Computed values

Q: What does r2SCAN+rVV10 give for CsLiTl₂Se₂ [#26]?
A: The nearest neighbours (Li–Se) is 2.49 Å, the nearest neighbours (Tl–Se) is 3.02 Å and the nearest neighbours (Cs–Se) is 3.50 Å.

Task: estimate the r²SCAN result for CdPd₂F₆ [#2].
Answer: nearest neighbours (Pd–F) 1.95 Å and nearest neighbours (Cd–F) 2.18 Å

Task: estimate the r²SCAN result for Hf₇B₄C₄ [#71].
Answer: nearest neighbours (B–B) 1.83 Å, nearest neighbours (Hf–C) 2.21 Å and nearest neighbours (Hf–B) 2.44 Å

Task: estimate the r²SCAN result for IrB (iridium monoboride) [#129].
Answer: nearest neighbours (B–B) 2.02 Å and nearest neighbours (Ir–B) 2.13 Å

Q: What does r²SCAN give for ScFe₂CP [#63]?
A: The nearest neighbours (Fe–C) is 1.79 Å, the nearest neighbours (Fe–P) is 2.27 Å and the nearest neighbours (Sc–C) is 2.41 Å.

Task: estimate the r²SCAN result for ScPd₆Sn [#123].
Answer: nearest neighbours (Pd–Pd) 2.80 Å, nearest neighbours (Pd–Sn) 2.81 Å and nearest neighbours (Sc–Pd) 2.81 Å

Task: estimate the r2SCAN+rVV10 result for C₁₉H₁₄N₂ [#2].
Answer: nearest neighbours (C–H) 1.08 Å, nearest neighbours (C–N) 1.16 Å and nearest neighbours (C–C) 1.38 Å

Task: estimate the r²SCAN result for PtAu3Sn6 [P21/c].
Answer: nearest neighbours (Pt–Sn) 2.67 Å and nearest neighbours (Au–Sn) 2.72 Å

Task: estimate the r²SCAN result for CdAm6Si2S14 [P3].
Answer: nearest neighbours (Si–S) 2.08 Å, nearest neighbours (Cd–S) 2.66 Å and nearest neighbours (Am–S) 2.83 Å

Q: What does r²SCAN give for FrLa₃F₁₀ [#225]?
A: The nearest neighbours (La–F) is 2.37 Å and the nearest neighbours (Fr–F) is 3.04 Å.

Task: estimate the r²SCAN result for Sc₂Se [#12].
Answer: nearest neighbours (Sc–Se) 2.70 Å

Task: estimate the r²SCAN result for HfNb₅C₄ [#12].
Answer: nearest neighbours (Nb–C) 2.19 Å and nearest neighbours (Hf–C) 2.26 Å

Task: estimate the r2SCAN+rVV10 result for Cs₅HgBi₂ [#15].
Answer: nearest neighbours (Hg–Bi) 2.92 Å, nearest neighbours (Cs–Hg) 3.76 Å and nearest neighbours (Cs–Bi) 3.82 Å

Task: estimate the r²SCAN result for Fr₃Hg₂F₉ [#164].
Answer: nearest neighbours (Hg–F) 2.12 Å and nearest neighbours (Fr–F) 3.15 Å

Q: What does r²SCAN give for Ca₃Mg₂Au₂P₄ [#164]?
A: The nearest neighbours (Au–P) is 2.46 Å, the nearest neighbours (Mg–P) is 2.57 Å, the nearest neighbours (Ca–P) is 3.03 Å and the nearest neighbours (Ca–Au) is 3.15 Å.

Q: What does r2SCAN+U give for Mn₃O(SeO₃)₃ [#12]?
A: The nearest neighbours (Se–O) is 1.68 Å and the nearest neighbours (Mn–O) is 1.86 Å.